Simulation summary

1. tetragonal BeIn2SiN4 (space group I-42m, no. 121): DFT (LDA) hole mass (harmonic mean over directions) 0.402 m_e
2. monoclinic In2ScAlO6 (space group C2/m, no. 12): vdW-DF2 volume 12 Å³/atom
3. orthorhombic LaY2O4 (space group Cmcm, no. 63), -1.5% biaxial strain in the (001) plane: DFT (PBEsol) (remark: doubtful: the average over energy may be far from the value at the Fermi level itself, and can even change the other way) density of states within about 0.4 eV of the Fermi level 0.218 states/eV per atom
4. TaNbCo4 (space group P-3m1), P-3m1 order with 62% unlike pairs: HSE12s calculated band gap 0.0 eV
5. orthorhombic ordered PbS0.25Se0.75 (space group Cmmm, no. 65): DFT (PBEsol) formation energy -0.5 eV/atom
6. trigonal Sn2TiS3Te3 (space group P3m1, no. 156): rev-vdW-DF2 (remark: doubtful) density of states within about 0.2 eV of the Fermi level 0.492 states/eV per atom
7. CsHg2TlTe4 (space group I222): DFT (r2SCAN) formation energy -0.4 eV/atom
8. tetragonal ordered Hg0.4Mg0.6S0.8Se0.2 (space group I-4m2, no. 119): DFT (r2SCAN) formation energy -1.0 eV/atom